DFT results

Ag2SiTe3 (Cmc21), electrons by r2SCAN + SOC (remark: The undoped crystal's own electrons and holes change the coefficient by 10 μV/K or more up to 10¹⁹ per cm³ at 900 K, and the second set's often at heavier doping and lower temperature too. Those values hang on the gap, and on giving electrons and holes the same relaxation time. r2SCAN usually makes a gap too narrow. HSE06 gives these bands a gap of 1.12 eV) => maximum power factor per unit relaxation time (PF/τ) at room temperature 12 ×10¹⁰ W/(m K² s), maximum power factor per unit relaxation time (PF/τ) at 600 K 24 ×10¹⁰ W/(m K² s), maximum power factor per unit relaxation time (PF/τ) at 900 K 31 ×10¹⁰ W/(m K² s)
tetragonal Rb3PdH5 (P4/mbm), electrons by r2SCAN + SOC => maximum power factor per unit relaxation time (PF/τ) at room temperature 20 ×10¹⁰ W/(m K² s), maximum power factor per unit relaxation time (PF/τ) at 600 K 37 ×10¹⁰ W/(m K² s), maximum power factor per unit relaxation time (PF/τ) at 900 K 41 ×10¹⁰ W/(m K² s)
trigonal YAgP2S6 (P-31c), holes by r2SCAN + SOC => maximum power factor per unit relaxation time (PF/τ) at room temperature 14 ×10¹⁰ W/(m K² s), maximum power factor per unit relaxation time (PF/τ) at 600 K 20 ×10¹⁰ W/(m K² s), maximum power factor per unit relaxation time (PF/τ) at 900 K 21 ×10¹⁰ W/(m K² s)
tetragonal Cs2In3 (I4/mmm), electrons by HSE06 + SOC => maximum power factor per unit relaxation time (PF/τ) at room temperature 8.0 ×10¹⁰ W/(m K² s), maximum power factor per unit relaxation time (PF/τ) at 600 K 15 ×10¹⁰ W/(m K² s), maximum power factor per unit relaxation time (PF/τ) at 900 K 22 ×10¹⁰ W/(m K² s)
rhombohedral RbSmSe2 (R-3m), electrons by HSE06 hybrid DFT => maximum power factor per unit relaxation time (PF/τ) at room temperature 12 ×10¹⁰ W/(m K² s), maximum power factor per unit relaxation time (PF/τ) at 600 K 33 ×10¹⁰ W/(m K² s), maximum power factor per unit relaxation time (PF/τ) at 900 K 59 ×10¹⁰ W/(m K² s)
tetragonal K2UO4 (I4/mmm), electrons by r2SCAN + SOC (remark: The undoped crystal's own electrons and holes change the coefficient by 10 μV/K or more up to 10¹⁸ per cm³ at 900 K, and the second set's often at heavier doping and lower temperature too. Those values hang on the gap, and on giving electrons and holes the same relaxation time. r2SCAN usually makes a gap too narrow. HSE06 gives these bands a gap of 3.20 eV; The electrons are so heavy that they may hop rather than move in bands, which the calculation assumes) => maximum power factor per unit relaxation time (PF/τ) at room temperature 6.3 ×10¹⁰ W/(m K² s), maximum power factor per unit relaxation time (PF/τ) at 600 K 11 ×10¹⁰ W/(m K² s), maximum power factor per unit relaxation time (PF/τ) at 900 K 13 ×10¹⁰ W/(m K² s)
tetragonal Ba2Zn3As2O2 (I4/mmm), holes by r2SCAN + SOC (remark: The undoped crystal's own electrons and holes change the coefficient by 10 μV/K or more up to 10¹⁸ per cm³ at 600 K and up to 10¹⁹ at 900 K, and the second set's often at heavier doping and lower temperature too. Those values, of which some even have their sign reversed, hang on the gap, and on giving electrons and holes the same relaxation time. r2SCAN usually makes a gap too narrow. HSE06 gives these bands a gap of 0.96 eV) => maximum power factor per unit relaxation time (PF/τ) at room temperature 7.0 ×10¹⁰ W/(m K² s), maximum power factor per unit relaxation time (PF/τ) at 600 K 22 ×10¹⁰ W/(m K² s), maximum power factor per unit relaxation time (PF/τ) at 900 K 38 ×10¹⁰ W/(m K² s)
orthorhombic BaTeS2 (Imm2), holes by r2SCAN + SOC (remark: The undoped crystal's own electrons and holes change the coefficient by 10 μV/K or more up to 10¹⁸ per cm³ at 900 K, and the second set's often at heavier doping and lower temperature too. Those values hang on the gap, and on giving electrons and holes the same relaxation time. r2SCAN usually makes a gap too narrow. HSE06 gives these bands a gap of 1.64 eV) => maximum power factor per unit relaxation time (PF/τ) at room temperature 3.9 ×10¹⁰ W/(m K² s), maximum power factor per unit relaxation time (PF/τ) at 600 K 12 ×10¹⁰ W/(m K² s), maximum power factor per unit relaxation time (PF/τ) at 900 K 23 ×10¹⁰ W/(m K² s)
AgIn5Se4S4 (P-42m), holes by r2SCAN + SOC (remark: The undoped crystal's own electrons and holes change the coefficient by 10 μV/K or more up to 10¹⁸ per cm³ at 600 K and up to 10¹⁹ at 900 K, and the second set's often at heavier doping and lower temperature too. Those values, of which some even have their sign reversed, hang on the gap, and on giving electrons and holes the same relaxation time. r2SCAN usually makes a gap too narrow. HSE06 gives these bands a gap of 1.21 eV) => maximum power factor per unit relaxation time (PF/τ) at room temperature 20 ×10¹⁰ W/(m K² s), maximum power factor per unit relaxation time (PF/τ) at 600 K 39 ×10¹⁰ W/(m K² s), maximum power factor per unit relaxation time (PF/τ) at 900 K 50 ×10¹⁰ W/(m K² s)
triclinic Pb2(HF2)(PF6)F2 (P-1), holes by HSE06 + SOC => maximum power factor per unit relaxation time (PF/τ) at room temperature 8.1 ×10¹⁰ W/(m K² s), maximum power factor per unit relaxation time (PF/τ) at 600 K 14 ×10¹⁰ W/(m K² s), maximum power factor per unit relaxation time (PF/τ) at 900 K 16 ×10¹⁰ W/(m K² s)
monoclinic Y2MgF8 (C2/m), electrons by HSE06 + SOC => maximum power factor per unit relaxation time (PF/τ) at room temperature 3.9 ×10¹⁰ W/(m K² s), maximum power factor per unit relaxation time (PF/τ) at 600 K 8.7 ×10¹⁰ W/(m K² s), maximum power factor per unit relaxation time (PF/τ) at 900 K 14 ×10¹⁰ W/(m K² s)
Li4(BH4)(NH2)3 (I213), holes by HSE06 + SOC (remark: The holes are so heavy that they may hop rather than move in bands, which the calculation assumes) => maximum power factor per unit relaxation time (PF/τ) at room temperature 5.5 ×10¹⁰ W/(m K² s), maximum power factor per unit relaxation time (PF/τ) at 600 K 7.1 ×10¹⁰ W/(m K² s), maximum power factor per unit relaxation time (PF/τ) at 900 K 7.5 ×10¹⁰ W/(m K² s)